Calculated properties

## ZnF2 surface with (110) orientation, reaction Zn(OH)2* → Zn vacancy + Zn(OH)2(g) at a top Zn atom (originally bonded to 5 F), lateral cell area of 1.65 nm²
RPBE//r2SCAN+rVV10 results
remark: not checked against measurements
etch product desorption energy: 2.13 eV

## cubic BN, vanadium replacing B, charge -1, spin 3/2, about C3v symmetry, nucleus: B with 4 N at 1.50 to 1.59 Å, 2.57 Å from the atom with the most spin, mean of 3 alike
DD-PBE0 on HSE06 geometries results
¹¹B isotropic HFCC: 3.11 MHz
A_dip(¹¹B) (A∥ = A_iso + 2A_dip): 1.34 MHz
integrated spin magnetization in the atom's Voronoi volume: 0.018 electrons